Simulation summary

Ni at the Σ9 symmetric tilt GB in fcc Rh with boundary plane (221) and tilt axis [1-10], dopant on Rh site, 4.62 dopant atoms/nm² by DFT-LDA (remark: the functionals differ on the solute's moment) → magnetic moment of the Ni impurity 0.00 μ_B